- ZrScAg8 (space group P4/m, No. 83): rVV10 volume 18.6 Å³ per atom